Formula, Symmetry, Theory, Static ε_r
GaAl2PAs2, I-4m2, GGA-PBEsol, 12.3